First-principles data

With PBE+D3(BJ), we obtain for Bi₃SbTe₆ (space group Pm) (biaxial ε∥ = +1.5%, (001) plane) a lattice parameter along the a axis of 7.664 Å, a lattice constant b of 4.420 Å, a lattice constant c of 10.24 Å, a ρ of 7.484 g cm⁻³, an avg. NN distance rNN of 3.079 Å and a shortest Sb–neighbor distance in the first coordination shell of 2.993 Å. With SevenNet-l3i5 (machine-learned potential), we obtain for SnHfO₄ (space group R-3m) a ΔHf of -2.41 eV atom⁻¹. With rVV10, we obtain for W₄STe₇ (space group Pm) (remark: doubtful: it includes the strain energy of another functional's geometry) a ΔHf of 0.00 eV atom⁻¹. With GGA-PBEsol, we obtain for NbTaN₂ (space group P3m1) (2.5 GPa) a volume per atom of 12.7 A^3/atom. Calculations on RuOsAs₄ (space group P2/m) (-0.75% [001] uniaxial strain) with PET-MAD-S 1.6 (machine-learned potential) yield an E(ε) − E(0) of 0.992 meV per atom and a tension-positive uniaxial stress of -2.521 GPa. With PET-OMAD-S (machine-learned potential), we obtain for wurtzite ZnS (+0.8% [11-20] uniaxial strain) an E(ε) − E(0) of 0.345 meV per atom and a tension-positive uniaxial stress of 0.726 GPa. With GFN1-xTB (tight binding), we obtain for WSSe (space group P-3m1) (-2.4% uniaxial strain along [1-100]) a lowest Γ-point phonon frequency excluding acoustic modes (imaginary reported as negative) of 22.86 cm-1. With PET-MAD-S 1.6 (machine-learned potential), we obtain for Hg₄SSeTe₂ (space group Pmm2) (remark: without LO-TO splitting) an ω_max(Γ) of 160 cm-1. Calculations on Ga₃InAs₄ (space group Cm) (ε_biax = +1.6% in the (100) plane, all other strains zero) with PBE+D3(BJ) yield a calculated VBM–CBM gap of 0.00 eV. Experiment gives In0.25Ga0.75As (alloy, F-43m) a band gap of 1.18 eV (film, strained on GaAs, optical measurement). Calculations on HgCdSSe (space group R3m) with Stillinger-Weber (force field) (remark: without LO-TO splitting) yield an ω_max(Γ) of 344 cm-1. Calculations on GeSnC (space group P3m1) with LDA yield a volume per atom of 19.5 A^3/atom. Calculations on VMoS₄ (space group P-6m2) with GGA-PBE yield a net magnetic moment μ of 0.13 μ_B/atom. Calculations on Mg₃SSe₂ (space group I-4m2) with GGA-PBE (remark: without LO-TO splitting) yield an ω_max(Γ) of 344 cm-1. Calculations on In₂CdSe₂Te₂ (space group C2) (+3% [100] uniaxial strain) with LDA yield a me* of 0.08 m_e. Calculations on hcp Cd (space group P63/mmc) with PW91 yield a mean density of states in a window of roughly ±0.2 eV centred on EF of 0.231 states/eV per atom and an average Fermi velocity of 13.76 10⁵ m/s. Calculations on SnGeO₄ (space group P-42₁m) with r²SCAN yield a lattice parameter along the a axis of 4.588 Å, a lattice constant c of 6.100 Å, a ρ of 6.604 g cm⁻³ and an avg. NN distance rNN of 1.923 Å.